Computed values

Calculations on a vacancy–nitrogen defect pair (V_Al–N_O) in alpha-Al2O3 in R-3c with r²SCAN (remark: N_O–v_Al(-4) may not be converged; N_O–v_Al can rearrange into a lower defect; v_Al can rearrange into a lower defect) yield a pairing energy ((N_O–V_Al)^{-4} formed from N_O^{-1} + V_Al^{-3}, positive = bound) of -1.21 eV. With PBE0, we obtain for Al on Zr's site next to Ge on Zr's site in monoclinic ZrO2 in P21/c (remark: the host may rearrange around Al_Zr–Ge_Zr(+2); the host may rearrange around Al_Zr(+1)) a pairing energy ((Al_Zr–Ge_Zr)^{+2} formed from Al_Zr^{+1} + Ge_Zr^{+1}, positive = bound) of 0.41 eV. With PBE0, we obtain for a lanthanum–lanthanum defect pair (La_Zr–La_Hf) in HfZrO4 in Pc (alloy with ordered site occupancy) a pairing energy ((La_Hf–La_Zr)^{0} formed from La_Hf^{0} + La_Zr^{0}, positive = bound) of 0.79 eV and a pairing energy ((La_Hf–La_Zr)^{-2} formed from La_Hf^{-1} + La_Zr^{-1}, positive = bound) of -0.06 eV. With r²SCAN, we obtain for Ca on Hf's site next to La on Hf's site in monoclinic HfO2 in P21/c a pairing energy ((Ca_Hf–La_Hf)^{-3} formed from Ca_Hf^{-2} + La_Hf^{-1}, positive = bound) of -0.29 eV. Calculations on a nitrogen–nitrogen defect pair (N_O–N_O) in InGaZnO4 in P2/m (alloy with ordered site occupancy) with HSE yield a pairing energy (Fermi energy at the conduction band edge, positive = bound) of -0.21 eV and a pairing energy (neutral defects, positive = bound) of -0.03 eV. Calculations on an iron–calcium defect pair (Fe_Ga–Ca_Ga) in wurtzite GaN with r²SCAN yield a pairing energy ((Ca_Ga–Fe_Ga)^{0} formed from Ca_Ga^{0} + Fe_Ga^{0}, positive = bound) of 0.70 eV and a pairing energy ((Ca_Ga–Fe_Ga)^{-1} formed from Ca_Ga^{-1} + Fe_Ga^{0}, positive = bound) of 0.13 eV. With HSE, we obtain for a hydrogen–silicon defect pair (H_i–Si_Y) in cubic Y2O3 in Ia-3 (remark: Si_Y–H_i(-2) has rearranged away from the named sites; some electrons of Si_Y(-2) may be the host's own) a pairing energy (Fermi energy at the conduction band edge, positive = bound) of -0.38 eV. With PBE0, we obtain for a vacancy of Si next to interstitial H in alpha-quartz SiO2 in P3221 (remark: v_Si(-3) may not be converged) a pairing energy ((V_Si–H_i)^{-2} formed from V_Si^{-3} + H_i^{+1}, positive = bound) of 5.62 eV. With r²SCAN, we obtain for a sulfur–lithium defect pair (S_O–Li_Ga) in beta-Ga2O3 in C2/m (remark: Li_Ga–S_O(+4) has rearranged away from the named sites; S_O(+4) may not be converged; the host may rearrange around S_O(+4)) a pairing energy ((Li_Ga–S_O)^{+4} formed from Li_Ga^{0} + S_O^{+4}, positive = bound) of 6.09 eV. Calculations on an oxygen–germanium defect pair (O_C–Ge_C) in C in Fd-3m with HSE yield a pairing energy (Fermi energy at the valence band edge, positive = bound) of 1.95 eV, a pairing energy (Fermi energy at mid-gap, positive = bound) of 2.02 eV, a pairing energy (Fermi energy at the conduction band edge, positive = bound) of 3.14 eV and a pairing energy (neutral defects, positive = bound) of 2.02 eV. Calculations on a vacancy–boron defect pair (V_Si–B_Si) in 4H-SiC with HSE (remark: B_Si–v_Si(0) can rearrange into a lower defect; B_Si–v_Si can rearrange into a lower defect; v_Si can rearrange into a lower defect) yield a pairing energy ((B_Si–V_Si)^{0} formed from B_Si^{0} + V_Si^{0}, positive = bound) of 0.94 eV. Calculations on B on Si's site next to C on N's site in β-Si3N4 in P63/m with HSE yield a pairing energy ((B_Si–C_N)^{+2} formed from B_Si^{0} + C_N^{+1} + h⁺, positive = bound) of 1.36 eV, a pairing energy ((B_Si–C_N)^{+1} formed from B_Si^{0} + C_N^{+1}, positive = bound) of 1.21 eV, a pairing energy ((B_Si–C_N)^{0} formed from B_Si^{-1} + C_N^{+1}, positive = bound) of 0.86 eV, a pairing energy ((B_Si–C_N)^{-1} formed from B_Si^{-1} + C_N^{0}, positive = bound) of 0.31 eV and a pairing energy ((B_Si–C_N)^{-2} formed from B_Si^{-1} + C_N^{-1}, positive = bound) of -0.76 eV.